DFT-LDA gives the (11-20) surface of Al4CuAg2Ir (P3m1) (film 8.4 angstroms in thickness) (remark: doubtful: the cells may differ in a second way, such as a distortion that only some of them made, so their differences needn't come from the stated change) a density of states within about 0.2 eV of the Fermi level of 0.331 states/eV per atom. HSE06 hybrid DFT gives a slab cut parallel to the (10-10) plane of Sn4CuAuPd2 (approximately 11 Å thick, with Sb on the outermost Sn sites) a density of states within about 0.2 eV of the Fermi level of 0.383 states/eV per atom. GGA-PBEsol predicts that SnPtSc2 (P21/m) has a density of states within about 0.2 eV of the Fermi level of 0.341 states/eV per atom, a shear modulus (Hill average) of 45.50 GPa, a Young's modulus (Hill average) of 119.1 GPa, a Poisson's ratio (Hill average) of 0.309, a longitudinal speed of sound in a polycrystal of 4.455 km/s and a transverse speed of sound in a polycrystal of 2.343 km/s. GGA-PBEsol gives the (10-11) surface of CoPt2Al4 (R-3m) (10.7 Å film) a density of states within about 0.2 eV of the Fermi level of 0.228 states/eV per atom. MGGAC predicts that the (101) surface of Ni4CaSi2 (I4/mcm) (film 10.1 angstroms in thickness) (remark: doubtful: the cells may differ in a second way, such as a distortion that only some of them made, so their differences needn't come from the stated change) has a density of states within about 0.2 eV of the Fermi level of 0.538 states/eV per atom. r2SCAN meta-GGA predicts that the (100) surface of ZnCaBa (I4mm) (film 13.5 angstroms in thickness) has a density of states within about 0.2 eV of the Fermi level of 0.988 states/eV per atom. DFT-LDA predicts that DyH2 (Fm-3m) has a density of states within about 0.2 eV of the Fermi level of 3.728 states/eV per atom, a mean Fermi velocity of 0.505 10⁵ m/s, a spin polarisation near the Fermi level of -93.50 % and a largest spin moment on one atom of 4.694 μB. HSE06 hybrid DFT predicts that the (001) surface of AuAsTe (P21/c) (film 12.9 angstroms in thickness) has a density of states within about 0.2 eV of the Fermi level of 0.226 states/eV per atom.